Computed values

BiAuS₂ in No. 166, +1.5% (0001) biaxial strain; r2SCAN; energy relative to the unstrained cell 1.984 meV/atom; mean in-plane stress, positive in tension 0.733 GPa
BaCa2SeO6 in R-3, -1% biaxial strain in the (0001) plane; PET-OMat-S (machine-learned potential); energy relative to the unstrained cell 2.107 meV/atom; mean in-plane stress, positive in tension -2.312 GPa
Heusler Co2MnGa in Fm-3m, +1% biaxial strain in the (111) plane; HSE06 (remark: doubtful); energy relative to the unstrained cell 2.129 meV/atom; mean in-plane stress, positive in tension 2.671 GPa
HfSn2O6 in P-31m, -1.2% uniaxial strain along [0001]; N12; energy relative to the unstrained cell 0.951 meV/atom; uniaxial stress, positive in tension -1.892 GPa
magnesium telluride in No. 160, +1% (0001) biaxial strain; PET-OMat-S (machine-learned potential); energy relative to the unstrained cell 1.245 meV/atom; mean in-plane stress, positive in tension 0.583 GPa
TlSiS₃ in No. 162, +1.5% (0001) biaxial strain, out-of-plane dimension fixed; r2SCAN+D3(BJ); energy relative to the unstrained cell 4.237 meV/atom; mean in-plane stress, positive in tension 1.928 GPa
half-Heusler RuNbSb in No. 216, -1.2% (001) biaxial strain; r2SCAN; energy relative to the unstrained cell 5.432 meV/atom; mean in-plane stress, positive in tension -3.573 GPa
Ga₂In₃P₄Sb in No. 8, under +2.25% shear between [100] and [010]; r2SCAN; energy relative to the unstrained cell 1.171 meV/atom; shear stress 0.664 GPa